Calculated properties

Nb₄S (space group No. 129); r2SCAN+D4; ΔHf: -0.48 eV per atom
Ti₂O₃ (titanium sesquioxide) (space group No. 71); r²SCAN; ΔHf: -3.16 eV per atom [experimental value: Ti2O3 (corundum, R-3c): formation enthalpy = -367 kcal/mol, or -3.18 eV/atom]
Au₂Cd₃ (space group No. 164); r²SCAN; ΔHf: -0.22 eV per atom
GaSeBr (space group No. 156); r2SCAN+D4; ΔHf: -0.82 eV per atom
KY2(CN)(CN2)3 (space group P21/m); r²SCAN; ΔHf: -0.79 eV per atom
Na₂CuN (space group No. 164); r²SCAN; ΔHf: -0.03 eV per atom
Co4Ga3Sn (space group Im-3m); r2SCAN+rVV10; ΔHf: -0.06 eV per atom
Ca₁₆LaCu₃₁O₆₄ (space group No. 2); r2SCAN+U; ΔHf: -1.52 eV per atom
β-yttrium pyrosilicate; PBE0; ΔHf: -3.39 eV per atom
InBrF2 (space group P42/mnm); r²SCAN; ΔHf: -2.19 eV per atom
Zr₁₂BC₆N₅ (space group No. 164); GGA-PBEsol; ΔHf: -1.35 eV per atom
Zn5Ga10Se12S8 (space group I-42m); r2SCAN+rVV10; ΔHf: -0.80 eV per atom